Simulation summary

rhombohedral NiVF6 (nickel vanadium fluoride) (No. 148) was studied in r2SCAN+U, where its maximum on-site magnetic moment equals 1.75 Bohr magnetons, its magnetisation μ0M equals 0.00 T and its energy of the lowest non-ferromagnetic order relative to the ferromagnetic state equals -8.2 meV per magnetic atom.
rhombohedral MnBr2 (manganese bromide) (No. 160) was studied in r2SCAN+U, where its maximum on-site magnetic moment equals 4.51 Bohr magnetons, its magnetisation μ0M equals 0.34 T and its energy of the lowest non-ferromagnetic order relative to the ferromagnetic state equals -11 meV per magnetic atom. In experiments on MnBr2 (CdI2 type, P-3m1), the ordered moment is 5 μB (for Mn).
orthorhombic UNiSi (uranium nickel silicide) (No. 62) was studied in r2SCAN, where its maximum on-site magnetic moment equals 0.45 Bohr magnetons, its magnetisation μ0M equals 0.00 T, its magnitude of the spin polarisation of the Fermi-level density of states equals 0.0 % and its energy of the lowest non-ferromagnetic order relative to the ferromagnetic state equals -14 meV per magnetic atom.
tetragonal KBa2GdTe4 (potassium barium gadolinium telluride) (No. 139) was studied in r2SCAN+rVV10, where its maximum on-site magnetic moment equals 7.03 Bohr magnetons, its magnetisation μ0M equals 0.00 T and its energy of the lowest non-ferromagnetic order relative to the ferromagnetic state equals -5 meV per magnetic atom.